First-principles data

1. Co13Ir2 (space group P-1, #2), (023) surface: r²SCAN electron work function 5.1 eV
2. Zr3O (space group R-3c, #167), (01-12) surface: GGA-PBEsol electron work function 3.5 eV
3. Nb3Al2N (space group P4132), (211) surface: r²SCAN electron work function 3.7 eV
4. Nb2V3Si4 (space group P21/c, #14), (10-1) surface: r²SCAN electron work function 4.0 eV
5. Zr5Te4 (space group I4/m), (110) surface: r²SCAN electron work function 3.6 eV
6. Nb2RuAl3 (space group P63/mmc, #194), (10-11) surface: r²SCAN electron work function 4.3 eV
7. kravtsovite (PdAg2S), (110) surface: r2SCAN+rVV10 electron work function 4.2 eV
8. ScNi4As2 (space group P42/mnm, #136), (210) surface, treated as non-magnetic: r²SCAN electron work function 4.0 eV
9. Sc5Ag3 (space group P4/mmm, #123), (110) surface: r²SCAN electron work function 3.4 eV
10. Cu3Au-type PtCu3, (111) surface: r²SCAN electron work function 5.0 eV
11. Y3GaS2 (space group C2/m), (131) surface: r²SCAN electron work function 3.3 eV
12. ordered Hf0.8Ti0.2C (space group I4/m, #87), (001) surface: r²SCAN electron work function 4.2 eV
13. V6CoNi (space group Pm-3), (111) surface, no spin: r²SCAN electron work function 3.9 eV
14. Pb2Sn2As3 (space group R-3m, #166), (0001) surface: r2SCAN+rVV10 electron work function 4.8 eV
15. SmPtGe (space group Pnma, #62), (201) surface: r²SCAN electron work function 3.4 eV
16. PrPt8P2 (space group C2/m), (001) surface: r²SCAN electron work function 5.1 eV
17. CaY3In4 (space group R-3m, #166), (0001) surface: r2SCAN+rVV10 electron work function 2.9 eV
18. La2Rh (space group R-3m, #166), (0001) surface: r²SCAN electron work function 2.5 eV
19. TaRu3 (space group Pm-3m, #221), (111) surface: r²SCAN electron work function 4.7 eV
20. TiNi6Cu (space group P4/mmm, #123), (100) surface: r²SCAN electron work function 4.7 eV
21. Hf2Ge (space group I4/mcm, #140), (211) surface: r²SCAN electron work function 4.2 eV
22. Ca2Pt8Si (space group Amm2), (140) surface: r²SCAN electron work function 4.7 eV
23. Ti3NbAl2 (space group P-3m1, #164), (01-12) surface: r2SCAN+rVV10 electron work function 4.0 eV
24. rutile-type IrO2, (310) surface: r²SCAN electron work function 5.8 eV